{"formula": "MnFeP2", "sg": "Cc", "xc": "AM05", "remark": "doubtful: it includes the strain energy of another functional's geometry", "total energy with respect to the Pmn21-ordered phase [meV/atom]": 13.63}
{"formula": "Ge2SSe", "sg": "Cc, #9", "xc": "HSE03", "remark": "doubtful: it includes the strain energy of another functional's geometry", "total energy with respect to the Pmn21-ordered phase [meV/atom]": -0.422}
{"formula": "W2SSe3", "sg": "P2_1/m, #11", "xc": "r2SCAN+D3(BJ)", "total energy with respect to the Pmn21-ordered phase [meV/atom]": -0.217}
{"formula": "GeSiO4", "sg": "C2/m, #12", "xc": "HSE06+D3(BJ)", "remark": "doubtful: it includes the strain energy of another functional's geometry", "total energy with respect to the Pmn21-ordered phase [meV/atom]": -0.411}
{"formula": "W2S3Se", "sg": "Pmc2_1, #26", "xc": "DFT-HSE06", "remark": "doubtful: it includes the strain energy of another functional's geometry", "total energy with respect to the Pmn21-ordered phase [meV/atom]": -0.669}
{"formula": "MgZnO2", "sg": "Pmc21", "xc": "DFT-PBE", "total energy with respect to the Pmn21-ordered phase [meV/atom]": -2.012}
{"formula": "lithium thiogallate", "sg": "P-4m2, #115", "xc": "DFT-PBEsol", "total energy with respect to the Pmn21-ordered phase [meV/atom]": -75.44}
{"formula": "In2TeS", "sg": "P2/m, #10", "xc": "DFT (LDA)", "remark": "doubtful: it includes the strain energy of another functional's geometry", "total energy with respect to the Pmn21-ordered phase [meV/atom]": -0.272}
{"formula": "InGaAs2", "sg": "Fdd2", "xc": "DFT-r2SCAN", "total energy with respect to the Pmn21-ordered phase [meV/atom]": -6.997}
{"formula": "GaAlAs2", "sg": "Pmc2_1, #26", "xc": "GFN1-xTB (tight binding)", "total energy with respect to the Pmn21-ordered phase [meV/atom]": -3.898}
{"formula": "InGaP2", "sg": "Aem2", "xc": "PET-OMAD-S+D3(BJ) (machine-learned potential)", "total energy with respect to the Pmn21-ordered phase [meV/atom]": -3.569}
{"formula": "MgZn3O4", "sg": "Pmc2_1, #26", "case": "Pmc21 site ordering, fraction of unlike pairs = 42%", "xc": "DFT-PBE", "total energy with respect to the Pmn21-ordered phase [meV/atom]": -2.056}
{"formula": "yttrium tantalate", "sg": "C2/c, #15", "xc": "PET-OMAD-S (machine-learned potential)", "total energy with respect to the Pmn21-ordered phase [meV/atom]": 53.07}
{"formula": "TiVO4", "sg": "I4_1md, #109", "xc": "revPBE", "remark": "doubtful: it includes the strain energy of another functional's geometry", "total energy with respect to the Pmn21-ordered phase [meV/atom]": -2.792}
{"formula": "copper thiophosphate", "sg": "Pm, #6", "xc": "rSCAN", "remark": "doubtful: it includes the strain energy of another functional's geometry", "total energy with respect to the Pmn21-ordered phase [meV/atom]": 129.4}
{"formula": "MgZn3S4", "sg": "Pmc21", "xc": "PBE+D4", "remark": "doubtful: it includes the strain energy of another functional's geometry", "total energy with respect to the Pmn21-ordered phase [meV/atom]": 1.545}
{"formula": "SnSiO4", "sg": "C2/m, #12", "xc": "DFT-PBEsol", "total energy with respect to the Pmn21-ordered phase [meV/atom]": -6.493, "hole effective mass (harmonic mean over directions) [mₑ]": 1.508}
{"formula": "Ga3PAs2", "sg": "Pmm2, #25", "xc": "DFT-PBEsol", "total energy with respect to the Pmn21-ordered phase [meV/atom]": 0.635}
{"formula": "W2Se3Te", "sg": "Pmm2", "xc": "PBE+D3(BJ)", "total energy with respect to the Pmn21-ordered phase [meV/atom]": -0.055}